Within PBE, Y2Sc2AlIn3N8 (P2) is found to have a CBM effective mass of 0.18 m_0.
Cs2ClBr (R-3m) was studied in PBEsol, where its CBM effective mass equals 0.40 m_0.
Within PBE, ordered In$_{0.125}$Ga$_{0.625}$Al$_{0.25}$P (I$\bar{4}$) is found to have a CBM effective mass of 0.19 m_0.
Within SCAN, ordered Al$_{0.5}$In$_{0.5}$ScO$_3$ (R3) is found to have a CBM effective mass of 0.49 m_0.
MnTaO4 (C2/m) was studied in PBE (remark: doubtful: the gap is so narrow that the bands may be inverted), where its CBM effective mass equals 2.36 m_0.
Within r2SCAN+rVV10, GeSb$_2$Se$_4$ (R3m) (remark: doubtful) is found to have a CBM effective mass of 0.17 m_0.
Within PBE, BCs$_4$Ga$_3$Se$_{12}$ (P1) is found to have a CBM effective mass of 0.77 m_0.
AgP$_2$S$_6$Sc (P$\bar{3}$1c) was studied in LDA, where its CBM effective mass equals 1.88 m_0.
BiO$_8$Si$_2$Ta (I$\bar{4}$m2) was studied in LDA, where its CBM effective mass equals 1.18 m_0.
Within mBJ, HfO$_8$PbSiZr (I$\bar{4}$m2) is found to have a CBM effective mass of 1.07 m_0.
H4MgCdO4 (C2/m) was studied in r2SCAN+D3(BJ), where its CBM effective mass equals 0.38 m_0.
Within PBE+D4, In8AlGa3P12 (P1) is found to have a CBM effective mass of 0.08 m_0.
Ga2GeSiO7 (Cm) was studied in optB86b-vdW, where its CBM effective mass equals 0.34 m_0.
Within PBE, AgCs$_2$F$_6$Na (I4/mmm) is found to have a CBM effective mass of 3.36 m_0.
Al$_4$AsO$_{16}$P$_3$ (I$\bar{4}$) was studied in PBE, where its CBM effective mass equals 0.85 m_0.
Within PBE+D3(BJ), O$_5$S$_3$W$_4$ (Cm) (remark: doubtful) is found to have a CBM effective mass of 0.58 m_0.